DFT results

We ran HSE06 hybrid DFT on the (10-11) surface of ilmenite-type ZnSnO3 (R-3) (4.4 Å film) and found that its electron affinity χ is 4.61 eV.
When the (010) surface of Ba3MgGe2 (Ibam) (7.7 Å film) is calculated with HSE06 hybrid DFT, the electron affinity χ is 1.66 eV.
When the (001) surface of monoclinic AlAuS2 (No. 15) (slab thickness = 5.8 Å) is calculated with DFT (PBEsol), the electron affinity χ is 3.95 eV.
When the (100) surface of NaLaTiO4 (P4/nmm) (7.5 Å film) is calculated with DFT (PBEsol), the electron affinity χ is 2.04 eV.
When the (11-20) surface of trigonal Zr2HfSiC4 (No. 156) (slab thickness = 6.9 Å) is calculated with DFT (PBEsol), the electron affinity χ is 2.74 eV.
When the (010) surface of monoclinic ZnHgMgTe3 (No. 8) (slab thickness = 8.9 Å) is calculated with HSE06 hybrid DFT, the electron affinity χ is 3.51 eV.
We ran HISS on a two-dimensional (2D) nanosheet of orthorhombic Ge2STe (No. 26) (4 layers thick) (remark: doubtful) and found that its electron affinity χ is 3.34 eV.
When the (110) surface of monoclinic CaLi2I4 (No. 12) (slab thickness = 8.6 Å) is calculated with HSE06 hybrid DFT, the electron affinity χ is 2.23 eV.